When an F atom (bonded to B) of intact adsorbed BF3 on clean (-111)-oriented monoclinic ZrO2 surface (coverage 0.75 per nm²) is calculated with r2SCAN ΔSCF on r2SCAN+rVV10 geometries (remark: its lab check passed, but had no case like this), the F 1s core-level binding energy (CLBE, from the surface's pre-adsorption vacuum level, aligned to one measured peak) is 691.05 eV.

When an F atom (bonded to C; one of 6 alike) of intact adsorbed hexafluoroacetylacetone (enol) on aminated m-HfO2(001) (3.8 μ-NH2 nm⁻², 3.8 μ-OH nm⁻²) (coverage 0.95 per nm²) is calculated with PBEsol ΔSCF on r2SCAN+rVV10 geometries (remark: its lab check passed, but had no case like this; the surface is metastable, as it has a lower form; at best metastable, as a reacted form is lower; a bond of the surface opens), the F 1s core-level binding energy (CLBE, from the surface's pre-adsorption vacuum level, aligned to one measured peak) is 692.57 eV.

We ran HSE06 ΔSCF on r2SCAN+rVV10 geometries on an F atom (bonded to Mo; one of 2 alike) of intact adsorbed MoF6 on bare MgO(100) (coverage 0.71 per nm²) (remark: its lab check passed, but had no case like this; a bond of the surface opens; less sure, as electrons probably drifted into a level that the hole pulls down) and found that its F 1s core-level binding energy (CLBE, from the surface's pre-adsorption vacuum level, aligned to one measured peak) is 689.42 eV.

When an added F atom (bonded to 1 Zr at 2.15 Å and 1 Hf at 2.16 Å with an angle of 108°; 0.8 Å into the orthorhombic Hf0.5Zr0.5O2 from the interface) at an O vacancy with added 2 F (charge 0; 0.7 Å into the orthorhombic Hf0.5Zr0.5O2 from the interface) in a stack of o-Hf0.5Zr0.5O2(100)/a-SiO2 heterostructure is calculated with r2SCAN ΔSCF on HSE06 geometries (remark: atoms' shifts narrowly missed their lab check; one small model of the interface; the alloy is an ordered stand-in), the core-level F 1s binding energy (from the valence band maximum of orthorhombic Hf0.5Zr0.5O2, calibrated to one measured line) is 683.30 eV.

When an added F atom (bonded to 1 Al at 1.76 Å and 1 In at 2.28 Å with an angle of 134°; 0.4 Å into the amorphous Al2O3 from the interface) at an O vacancy with added H and F (charge +2; 0.1 Å into the amorphous Al2O3 from the interface) in a stack of amorphous Al2O3 on amorphous InGaZnO4 is calculated with PBEsol ΔSCF on HSE06 geometries (remark: atoms' shifts narrowly missed their lab check; one small model of the interface; includes a wider rearrangement of the stack), the core-level F 1s binding energy (on a scale that puts the mean O 1s line of the amorphous Al2O3 at 531 eV, calibrated to one measured line of each element) is 686.52 eV.

We ran PBEsol ΔSCF on r2SCAN+rVV10 geometries on an F atom (bonded to Al of the surface; one of 2 alike) of reacted F2 (split into 2 × F (on Al)) on bare Al(111) (coverage 0.91 per nm²) (remark: its lab check passed, but had no case like this; other products may be lower) and found that its F 1s BE (vs. EF, one-point calibration to experiment) is 683.89 eV.

We ran r2SCAN ΔSCF on r2SCAN+rVV10 geometries on an F atom (in a molecule with no bond to the surface; bonded to C; one of 8 alike) of intact adsorbed octafluorocyclobutane on amorphous Al2O3 with 7.2 OH per nm² (coverage 0.90 per nm²) (remark: its lab check passed, but had no case like this; one small patch, and a learned potential made the glass; the surface is metastable, as it has a lower form; a bond of the surface opens) and found that its F 1s core-level binding energy (CLBE, from the surface's pre-adsorption vacuum level, aligned to one measured peak) is 693.40 eV.

When an added F atom (bonded to 2 In at 2.34 to 2.37 Å with an angle of 115°; 6.6 Å into the amorphous In2O3 from the interface) at an O vacancy with added 2 F (charge 0; 5.5 Å into the amorphous In2O3 from the interface) in a stack of amorphous HfO2 on amorphous In2O3 is calculated with PBEsol ΔSCF on HSE06 geometries (remark: atoms' shifts narrowly missed their lab check; one small model of the interface; includes a wider rearrangement of the stack), the F 1s core-electron binding energy (CEBE) relative to Ev of amorphous In2O3, after one-point calibration to experiment is 682.89 eV.

We ran RPBE ΔSCF on r2SCAN+rVV10 geometries on an F atom (bonded to Ta; F-Ta 1.86 Å; one of 2 alike) of intact adsorbed TaF5 on bare Pnma-NiSi(010) (shortest cell edge along b) (coverage 0.89 per nm²) (remark: its lab check passed, but had no case like this; the thin slab distorts; the surface is metastable, as it has a lower form; partly dissociated, with a bond stretched by over 18%; at best metastable, as a reacted form is lower) and found that its F 1s BE (vs. EF, one-point calibration to experiment) is 684.89 eV.

When an F atom (bonded to Si of the surface) of adsorbed atomic F on amorphous SiO2 surface at a coverage of 4.1 Si-CH3 groups per nm² (coverage 0.69 per nm²) is calculated with r2SCAN ΔSCF on r2SCAN+rVV10 geometries (remark: its lab check passed, but had no case like this; one small patch, and a learned potential made the glass; at best metastable, as a reacted form is lower), the F 1s core-level binding energy (CLBE, from the surface's pre-adsorption vacuum level, aligned to one measured peak) is 690.73 eV.

When an F atom (in F5Mo; bonded to Mo; F-Mo 1.83 Å) of reacted MoF6 (split into F5MoO (with O from the slab, on Zn) and F (on Zn)) on bare wurtzite ZnO(10-10) (coverage 0.75 per nm²) is calculated with HSE06 ΔSCF on r2SCAN+rVV10 geometries (remark: its lab check passed, but had no case like this; other products may be lower; less sure, as electrons probably drifted into a level that the hole pulls down), the F 1s core-level binding energy (CLBE, from the surface's pre-adsorption vacuum level, aligned to one measured peak) is 691.06 eV.

We ran PBEsol ΔSCF on r2SCAN+rVV10 geometries on an F atom (in F4Mo; bonded to Mo, and to Ga of the surface; F-Mo 1.99 Å, F-surface Ga 1.94 Å) of reacted MoF6 (split into F4Mo (on Ga and O) and 2 × F (on Ga)) on bare β-Ga2O3(010) (coverage 0.73 per nm²) (remark: its lab check passed, but had no case like this; the surface is metastable, as it has a lower form; other products may be lower; less sure, as electrons probably drifted into a level that the hole pulls down) and found that its F 1s core-level binding energy (CLBE, from the surface's pre-adsorption vacuum level, aligned to one measured peak) is 691.64 eV.